DFT results

| Crystal | Space group | Case | Functional | Remark | Result |
|---|---|---|---|---|---|
| orthorhombic MgCd5Te6 | C222, #21 | - | PBEsol+D3(BJ) | - | calculated minimum direct energy gap 1.127 eV |
| tetragonal SrCuTeF | P4/nmm, #129 | -2.4% uniaxial strain parallel to [100] | HSE06 | - | calculated minimum direct energy gap 2.486 eV |
| GeAs2Te4 | R-3m | - | LDA | doubtful: the gap is so narrow that the bands may be crossed or inverted | calculated minimum direct energy gap 0.137 eV |
| rhombohedral NaGeAs | R3m, #160 | - | MS2 | - | calculated minimum direct energy gap 1.218 eV |
| monoclinic Hg2Zn2STe2Se | Pm, #6 | - | HSE06 | - | calculated minimum direct energy gap 0.308 eV; orientationally averaged effective hole mass (harmonic average) 0.158 m0 |
| RbPBr6 | C2/m | - | r2SCAN | - | calculated minimum direct energy gap 0.795 eV |
| tetragonal Cd3Be2SeTe4 | I-4m2, #119 | - | r2SCAN | - | calculated minimum direct energy gap 1.456 eV |
| triclinic Ag4Zn2Si2Se3S5 | P1, #1 | +1.5% uniaxial strain parallel to [100] | PBEsol | - | calculated minimum direct energy gap 1.328 eV |
| CaH2S2 | P-3m1 | - | HSE06+D3(BJ) | - | calculated minimum direct energy gap 5.042 eV |
| monoclinic ZnHg2S3 | Cc, #9 | - | HSE06 | - | calculated minimum direct energy gap 1.166 eV; orientationally averaged effective hole mass (harmonic average) 0.286 m0 |
| orthorhombic InAl3P3As | Pmm2, #25 | in the GaAl3P3As lattice | LDA | - | calculated minimum direct energy gap 1.336 eV |
| tetragonal AlGe2Sb | I-42d, #122 | ε_biax = -0.8% in the (001) plane | HSE06 | - | calculated minimum direct energy gap 0.964 eV; strain energy 1.120 meV per atom; average in-plane normal stress (+ tensile, − compressive) -0.858 GPa |
| Sc2LuAlO6 | R-3 | - | HSE06 | - | calculated minimum direct energy gap 6.359 eV |
| orthorhombic Rb2PtSe2 | Immm, #71 | in the Rb2PtS2 lattice | MGGAC | - | calculated minimum direct energy gap 2.475 eV |
| rhombohedral ZnReO3 | R-3, #148 | - | HSE06 | - | calculated minimum direct energy gap 1.379 eV; orientationally averaged effective hole mass (harmonic average) 1.288 m0 |
| monoclinic CaV2O6 | C2/m, #12 | -4.5% (001) biaxial strain, out-of-plane dimension fixed | HSE06 | - | calculated minimum direct energy gap 4.602 eV |
| trigonal LiGeP | P3m1, #156 | - | M06-2X | - | calculated minimum direct energy gap 4.745 eV |
| trigonal SrCa2F6 | P-31m, #162 | - | GLLB-SC | - | calculated minimum direct energy gap 12.83 eV |
| Cd2GeSiN4 | I-4 | on the lattice of Zn2GeSiN4 | GW (G0W0@r²SCAN) | - | calculated minimum direct energy gap 3.808 eV |
| NaBeAs | P-6m2 | - | r2SCAN | - | calculated minimum direct energy gap 1.763 eV |
| orthorhombic BeSiN2 | Pna21 | at 10 GPa | r²SCAN+D3(BJ)-ATM | - | calculated minimum direct energy gap 5.932 eV |
| rhombohedral SiGe | R-3m, #166 | - | HISS | - | calculated minimum direct energy gap 1.513 eV |
| monoclinic Sn3S2I2 | C2/m, #12 | - | HSE06 | - | calculated minimum direct energy gap 1.090 eV |
| orthorhombic In3Ga2P3As2 | Imm2, #44 | - | HSE06 | - | calculated minimum direct energy gap 1.172 eV |